| Formula | Symmetry | Case | Functional | Remark | Result |
|---|---|---|---|---|---|
| Na2SrSeS | P3m1 | 1 + 1 superlattice | WC | doubtful: it includes the strain energy of another functional's geometry | E_form -1.57 eV/atom |
| NiPdSi | P4/nmm | - | N12-SX | - | calculated band-gap energy 0.00 eV |